Calculated properties

harmonic transition-state theory on r2SCAN+rVV10//rev-vdW-DF2 gives the reaction Ru(cymene)(chd)* → Ru(cyclo[C(CH(CH3)2)CHCHC(CH2)CHCH])(chd)* + H* on Ru(0001) (chd: 1,3-cyclohexadiene, cymene: p-cymene) (remark: the same calculation in rev-vdW-DF2 missed its lab check on barriers) a log10 k_fwd (s⁻¹) at 200 °C of 10.3, a log10 k_fwd (s⁻¹) at 300 °C of 10.8, a log10 k_fwd (s⁻¹) at 400 °C of 11.2, a log10(k_rev/s⁻¹) at 300 °C, per site at unit coverages of -17.5 and a log10 of the reactive uptake coefficient per gas-surface collision at T = 300 °C of 0.0.
r2SCAN+rVV10 gives polar orthorhombic (Pca21) Hf0.5Zr0.5O2 with Lu on 6.25% of the cation sites and Ta on 6.25% of the cation sites (stress-free, one quasi-random Hf14Zr14Lu2Ta2O64 cell, uniform polarization reversal through the tetragonal structure) (remark: not checked against measurements) a polarisation switching barrier of 58.3 meV per formula unit, a total energy change on polarization reversal with the dopant configuration frozen of -3.2 meV per formula unit and a P_s along c (ΔP/2) of 53.6 μC/cm².
HSE06 on r2SCAN geometries gives an additional magnesium atom in an amorphous Si-rich SiN:H matrix with 13 atomic percent hydrogen (q = +2, E_F = E_g/2 above the VBM, average of the lowest-energy sites of all cells) (remark: not checked against measurements; the glass is a bond-switching model) an E_sol (ref. free Mg atom) of -0.81 eV.
DFT (r2SCAN) predicts that an O atom (bonded to 2 In and 2 Zn; 2.92 Å from the defect) at interstitial H (charge -1; as H on metal; nearest metals Zn at 1.8 Å, In at 1.9 Å, Ga at 2.6 Å, Zn at 2.7 Å and Ga at 3.4 Å) in low-density amorphous structure of InGaZnO4 at 5.53 grams per cubic centimetre (remark: such values missed their lab check; a learned potential made the glass; usually not the lowest form at this charge) has a ¹⁷O quadrupole coupling C_Q (eQV_zz/h) of -2.99 MHz and an asymmetry parameter of the nuclear quadrupole interaction of 0.31.
PBEsol on HSE06 geometries gives ruthenium at the indium position in bixbyite indium oxide (charge state +2, total spin 3/2, In site with CN = 6 (avg. In–O 2.18 Å), point group ≈ S6) a net unpaired spin on all indium atoms combined of 0.10 electrons, a net unpaired spin on all oxygen atoms combined of 1.02 electrons and a net unpaired spin on all ruthenium atoms combined of 1.88 electrons.
DD-PBE0 gives interstitial O in amorphous Ga-Zn oxide (Ga:Zn = 1:5) (at a site where it rests at charge 0 as a peroxide ion, with O bonded to Zn at 2.01 Å, Zn at 2.05 Å, Zn at 2.08 Å, and O bonded to Zn at 2.00 Å, Zn at 2.14 Å) (remark: a learned potential made the glass; not checked against measurements, and a related check on crystals missed; one site in one model; includes a lasting rearrangement of the glass) a (0/2−) charge transition level below the CBM of 1.58 eV and a (0/2−) charge transition level above the VBM of 2.05 eV.
rev-vdW-DF2//r2SCAN+rVV10 gives the reaction O-H* + Ru(cymene)(chd) → O-Ru(cymene)(chd·H)* (Ru(cymene)(chd) = (1,3-cyclohexadiene)(p-cymene)ruthenium) on SiOCH, modeled as methylated amorphous SiO2 with 2.8 Si-CH3 and 1.4 OH per nm² (A = 1.45 nm² per cell) (remark: not checked against measurements; one patch of a glass that a learned potential made; the slab may have a lower form) a ΔE, separated reactants → adsorbed products of -0.50 eV.
r2SCAN molecular dynamics predicts that one impact of a neutral 50 eV Ar atom on bare monoclinic HfO2(-111) (incident along the normal, on a line that passes 0.83 Å from O 1.0 Å below the top and 1.46 Å from Hf 1.5 Å below the top, slab at 0 K, depths below the host's highest atom, negative above it) (remark: one trajectory, not a mean) has a projectile KE after 0.8 fs of 50.03 eV, a projectile KE after 5 fs of 49.99 eV, a projectile KE after 9.2 fs of 49.53 eV, a projectile KE after 13.4 fs of 46.70 eV, a projectile KE after 17.9 fs of 36.32 eV and a projectile KE after 23.4 fs of 19.47 eV.
PBEsol on r2SCAN geometries gives Co dissolved in copper dialuminide (CuAl2) (space group I4/mcm) (rich conditions defined by equilibrium with the elemental solids or by vacancy formation energies falling to zero, other intermetallic or compound phases disregarded) (remark: the same calculation in r2SCAN missed its lab check; this route is in doubt) a Q (V_Al mechanism, equilibrium, Cu-rich, from the most stable site) of 3.20 eV and an equilibrium E_a for Al-vacancy-assisted diffusion from the ground-state site, Al-rich of 4.24 eV.
ωB97M-V/C-PCM//B3LYP-D4 gives the Si(NH2)F2-N(SiH3)2 + HF reaction in water (Si–N bond breaking, silicon nitride cluster model) (3 added explicit waters, c(etchant) = 1 mol/L, along the associative path) (remark: this method missed its lab check; ωB97M-V's Si-N barriers are far below those from measured etch rates) an overall free-energy barrier ΔG‡ (25 °C, largest climb from the reactants or any earlier minimum) of 42.1 kJ mol⁻¹ and a log10 k (Eyring, per bond, k in s⁻¹, 25 °C, 1 M etchant) of 5.4.
r2SCAN-D4//ωB97X-D3(BJ) predicts that the gas-phase formation of IrClF5 and BCl2F from IrF6 and BCl3 via ligand exchange (remark: not checked against measurements; strong spin-orbit coupling is left out) has a heat of reaction ΔH at 298 K of -94.1 kJ mol⁻¹.
r2SCAN+rVV10 gives a Ge atom (bonded to 4 H) of gaseous germane (GeH4) (isolated molecule) a bonded Ge–H distance of 1.52 Å.
r2SCAN+rVV10 predicts that rutile-type TiO2 with 1 substitutional Mg on the Ti sublattice and 1 vacancy on the O sublattice per 8-formula-unit cell ((001) epilayer, -2% biaxial strain, most stable atomic arrangement identified, sp. gr. Cm, ideal rutile crystal axes chosen so that a ≤ b) (remark: this method missed its lab check; the cell is polar, so this may be a frozen ferroelectric's response; r2SCAN+rVV10 missed a lab check of how strain shifts anatase's soft mode; undoped rutile TiO2 comes out much too soft) has a soft-mode frequency (E ∥ a) of 53 1/cm, a b-axis soft-mode frequency of 53 1/cm, a frequency of the soft mode polarized along c of 121 1/cm, a proportion of the ionic dielectric response along a arising from the soft phonon of 0.10, a proportion of the ionic dielectric response along b arising from the soft phonon of 0.10 and a soft-mode fraction of the ionic dielectric tensor component ε_ion,cc of 0.30.
r2SCAN with a full core hole predicts that an O atom (neighbours Zn at 1.91 Å (which has 4 O), Zn at 1.98 Å (4 O), Zn at 1.99 Å (4 O), Zn at 2.08 Å (5 O)) in a-InGaZnO (In:Ga:Zn = 1:3:6) (pristine, quenched model 1, 1 eV broadening, energies calibrated against the measured ZnO peak) (remark: not checked against measurements; a learned potential made the glass) has a peak photoabsorption cross section in the single-peaked O K-edge spectrum of 1.04 Mb.
r2SCAN on r2SCAN+rVV10 geometries predicts that a surface O atom (bonded to Ir, and to C of the adsorbate; 0.8 Å above the adsorbate-free surface's top heavy atom) beside intact adsorbed hexafluorobutadiene on Ir(111), with a quarter layer of O in fcc hollows (2×2) (coverage 0.98 per nm²) (remark: at best metastable, as a reacted form is lower; a bond of the surface opens) has a net Bader charge of the oxygen atom in the ground state of -1.11 e and an O Bader charge (core-hole state, incl. hole charge) of -0.70 e.
ωB97M-V//ωB97X-D3(BJ) gives the gas-phase dissociative ionization e⁻ + Ni(CO)3(NCMe) → Ni(CO)3 + MeCN⁺ + 2 e⁻ (NCMe: acetonitrile) (remark: not checked against measurements; the double hybrid and the other functionals disagree) a reaction threshold energy from thermochemistry at 0 K of 12.38 eV.
detailed balance with unit sticking on optB88-vdW//rev-vdW-DF2 gives SiHCl3 adsorbed on Ru/Si-terminated CsCl-type RuSi(110) (remark: the same calculation in rev-vdW-DF2 missed its lab check on binding energies; some starts fell apart, so it may be short-lived) a base-10 logarithm of the desorption rate constant in s⁻¹ at 200 °C of 12.1, a base-10 logarithm of the desorption rate constant in s⁻¹ at 300 °C of 12.6 and a base-10 logarithm of the desorption rate constant in s⁻¹ at 400 °C of 13.0.
r2SCAN on HSE06 geometries gives indium at a substitutional site next to interstitial iron in diamond cubic silicon (space group Fd-3m) (charge 0, spin 3/2, about C2v symmetry, nucleus: Si with 4 Si at 2.34 to 2.41 Å and 1 Fe at 2.78 Å, 2.78 Å from the atom with the most spin, mean of 4 alike) a N↑ − N↓ in the atom's Voronoi cell of -0.016 electrons.
hybrid DFT (HSE06) predicts that a vacancy of O in theta-Al2O3 (space group C2/m) (charge +1, spin 1/2, on the O site with 3 Al at a mean 1.83 Å, about Cs symmetry) (remark: this charge is never the stable one) has a net unpaired spin on all aluminum atoms combined of 0.69 electrons and a net unpaired spin on all oxygen atoms combined of 0.31 electrons.
r2SCAN+rVV10//rev-vdW-DF2 predicts that the surface reaction CFO_ads → CF_ads + O_ads on single-crystal W(110) (remark: the same calculation in rev-vdW-DF2 missed its lab check) has an energy barrier for the surface reaction from the adsorbed initial state of 0.25 eV.
harmonic transition-state theory on r2SCAN+rVV10//rev-vdW-DF2 predicts that the surface reaction CH3C(CH)OH_ads → CH3C(CH)O_ads + H_ads on single-crystal Cu(111) (remark: the same calculation in rev-vdW-DF2 missed its lab check on barriers) has a log10 k_fwd (s⁻¹) at 200 °C of 6.6, a log10 k_fwd (s⁻¹) at 300 °C of 7.8, a log10 k_fwd (s⁻¹) at 400 °C of 8.6 and a log10(k_rev/s⁻¹) at 300 °C, per site at unit coverages of 4.2.
DFT (LDA) predicts that Y/Nb co-doped tetragonal ZrO2 (P42/nmc) with 6.25% Y and 6.25% Nb on the cation sites (relaxed lattice parameters and positions (zero stress), one Zr28Y2Nb2O64 SQS, no configurational averaging) (remark: not checked against measurements) has a calculated bandgap energy (counting any defect levels) of 3.28 eV.
r2SCAN+rVV10 with PBEsol's Born charges and ε∞ predicts that (La, F) co-doped rutile TiO2 with 1 La replacing Ti and 1 F replacing O in 16 formula units (lowest-energy configuration found, relaxed at zero stress, space group Cm, ideal rutile axes a ≤ b, single domain, clamped, 0 K) (remark: this method missed its lab check; the rutile cell is partly reconstructed; the rutile cell can't hold a distortion that may lower it; the cell is polar, so this may be a frozen ferroelectric's response; undoped rutile TiO2 comes out much too soft) has a minimum eigenvalue of the total (electronic + ionic) dielectric tensor of 48.1, a second-largest principal static dielectric constant of 212 and a largest eigenvalue of the static dielectric tensor of 245.
HSE06 on r2SCAN geometries gives bulk SnO2 (P42/mnm) in which Ti substitutes for 4.17 mol% of the Sn (dopant density 1.1×10²¹ cm⁻³) (neutral dopants in a periodic supercell, undoped r2SCAN lattice parameters, without SOC) (remark: not checked against measurements) an electron–dopant coupling strength (RMS matrix element × cell volume, Δk = 0.65 Å⁻¹, 1.50 eV from the CB edge) of 100 eV Å³.